Calculations on CoLiCs₂F₆ [#166] with PBE0 yield a largest spin moment on one atom of 3.277 μB.
Calculations on neutral antisite carbon on the tungsten sublattice (CW) (site 2 of 2) in WSiC₂ [#156] (32 atoms per supercell, pure elements as reference) with DFT-PBE (remark: doubtful: it includes the strain energy of another functional's geometry) yield a defect formation energy of 1.6 eV.
With PBEsol+D3, we obtain for a two-dimensional (2D) nanosheet of HgSbS₃ an ionization potential of 6.0 eV.
With DFT-PBE, we obtain for O substituting for N (site 2 of 3) in HfZrTiN3 [C2] (1 in 15) a density of states within about 0.4 eV of the Fermi level of 0.401 states/eV per atom.
With PBE+D3, we obtain for the (100) facet of Al₃Cu₂AgO₆ [#12] (6.5 Å thick layer) an electron affinity of 5.2 eV.
With DFT-PBEsol, we obtain for the (11-20) facet of δ-tungsten mononitride [#187] (5.7 Å thick layer) a mean distance to the nearest neighbour of 2.090 Å, a distance between the film's outermost nuclei of 4.098 Å and a shortest distance between two atoms of 2.069 Å.
With DFT-PBEsol, we obtain for the (100) facet of GaInS₂ [#31] (3.8 Å thick layer) a surface energy of 0.2 J/m².
Calculations on the (001) facet of SnGe₂O₆ [#15] (7.9 Å thick layer) with DFT-PBEsol yield an ionization potential of 7.2 eV.
Calculations on a gallium substitutional on silicon (GaSi) (site 4 of 4) in MoSi₄C₅ [#156] (sublattice concentration 1/16) with DFT-r2SCAN yield a lattice constant a of 3.110 Å, a lattice constant c of 13.10 Å, a mean distance from the doped site to its 4 nearest neighbours of 2.022 Å and a change in volume per atom of 0.933 %.
With DFT-PBEsol, we obtain for the (010) surface of Cd5SeTe4 [R3m] (4.6 Å film) an ionization potential of 5.5 eV.
With DFT-HSE06, we obtain for a neutral Sn vacancy (4-fold site) in spinel Sn3N4 [Fd-3m] (28-atom cell) a theoretical widest gap near the Fermi level of 0.590 eV, a theoretical gap between filled and empty levels of 0.000 eV, a net spin moment of the cell of 4 μB and a largest spin moment on one atom of 0.615 μB. When undoped Sn3N4 (γ, spinel, Fd-3m) is measured, the band gap is 1.6 eV (direct, approximate).
Calculations on Sn substituting for W (site 2 of 2) in WMoN2 [P3m1] (12.5% Sn) with DFT (LDA) yield a density of states within about 0.4 eV of the Fermi level of 0.358 states/eV per atom.
With DFT-PBEsol, we obtain for Ga₃AlP₄ [#215] a longitudinal speed of sound in a polycrystal of 6.436 km/s, a transverse speed of sound in a polycrystal of 3.711 km/s and an elastic Debye temperature of 450.6 K.
Calculations on Al₂CuAu [#11] with DFT (LDA) (remark: doubtful: it includes the strain energy of another functional's geometry) yield an energy of formation of -0.3 eV per atom.
Calculations on an antimony substitutional on cadmium (SbCd) in cadmium indate [#141] (sublattice concentration 1/4) with DFT-PBEsol yield a lattice constant a of 6.552 Å, a lattice constant c of 9.265 Å, a mean distance from the doped site to its 4 nearest neighbours of 2.184 Å and a change in volume per atom of 1.880 %.
With MACE-MPA-0 (machine-learned potential), we obtain for a sheet of Hf6Te5SeS6 an energy of mixing from HfSeS and HfTeS as such sheets of -0.960 meV/atom.